1. InGaZnO4 in the amorphous phase, In atom (bonded to 5 O; 3.19 Å from the defect) at an O vacancy (charge +2; the missing O was bonded to 2 In and 1 Ga; nearest metals In at 2.3 Å, In at 2.5 Å, Ga at 3.0 Å, In at 3.2 Å and Ga at 3.4 Å): HSE06 on r²SCAN geometries (remark: such values missed their lab check, which had only other elements; a learned potential made the glass) quadrupole coupling constant C_Q of ¹¹⁵In -240 MHz
2. non-crystalline In–Ga–Zn oxide with [In]:[Ga]:[Zn] = 10:1:1, In atom (bonded to 5 O; 3.29 Å from the defect) at an O vacancy holding two H (charge +2; as one H on metal and a hydroxyl; the missing O was bonded to 3 In and 1 Zn; nearest metals In at 1.9 Å, In at 2.3 Å, Zn at 2.6 Å, In at 2.8 Å and In at 3.4 Å): DFT-r2SCAN (remark: such values missed their lab check, which had only other elements; a learned potential made the glass) quadrupole coupling constant C_Q of ¹¹⁵In 339 MHz, quadrupolar asymmetry 0.39
3. non-crystalline In–Ga–Zn oxide with [In]:[Ga]:[Zn] = 5:1:3, In atom (bonded to 5 O; 3.58 Å from the defect) at interstitial H (charge -1; as H on metal; nearest metals In at 2.0 Å, In at 2.0 Å, Zn at 2.4 Å, Zn at 2.8 Å and In at 3.6 Å): DFT-r2SCAN (remark: such values missed their lab check, which had only other elements; a learned potential made the glass; usually not the lowest form at this charge) quadrupole coupling constant C_Q of ¹¹⁵In 230 MHz, quadrupolar asymmetry 0.41
4. non-crystalline In–Ga–Zn oxide with [In]:[Ga]:[Zn] = 2:2:1, In atom (bonded to 5 O; 3.04 Å from the defect) at interstitial H (charge +1; as a hydroxyl; nearest metals Ga at 2.5 Å, Zn at 2.6 Å, In at 2.8 Å, In at 2.8 Å and In at 3.0 Å): HSE06 on r²SCAN geometries (remark: such values missed their lab check, which had only other elements; a learned potential made the glass; the sign means little, as η is near 1) quadrupole coupling constant C_Q of ¹¹⁵In -117 MHz